DFT results

In experiments on unstrained O2Ti (rutile, P42/mnm), the smallest direct gap is 3.2 eV. With LDA, we obtain for rutile O2Ti [No. 136] (+1.8% [110]/[001] shear strain) a theoretical direct gap E_g,dir of 1.765 eV.

Calculations on Cd3SeTe3Zn [No. 160] (ε_biax = -2.25% in the (10-10) plane) with r2SCAN-L yield a theoretical direct gap E_g,dir of 0.762 eV.

With SCAN+rVV10, we obtain for CsBH4 [F-43m] a theoretical direct gap E_g,dir of 5.933 eV.

Calculations on Al5AsPSb3 [No. 44] with PBE0 yield a theoretical direct gap E_g,dir of 2.317 eV.